Compound	System	Functional	Remark	Result
In-substituted wurtzite AlN (41.7% cation-site substitution)	fully relaxed, single Al$_{28}$In$_{20}$N$_{48}$ SQS	r2SCAN+rVV10	-	low-frequency dielectric constant for E ⊥ c, clamped cell 9.45; static relative permittivity ε$_{r}$ along c at constant strain 10.76
zinc-blende Si$_{0.5}$Ge$_{0.5}$	phosphorus dopant on a germanium site paired with an antimony dopant on a silicon site, alloy with ordered site occupancies, energetically preferred defect structure taken separately for each charge	r2SCAN	not checked against measurements	lowest principal elastic dipole moment at charge 0 (positive sign: defect expands the lattice) 1.5 eV; second-largest principal component of the elastic dipole tensor for charge state 0 (positive if the defect expands the lattice) 1.5 eV; maximum eigenvalue of the elastic dipole tensor P$_{ij}$ for q = 0 (positive = expansive) 12.3 eV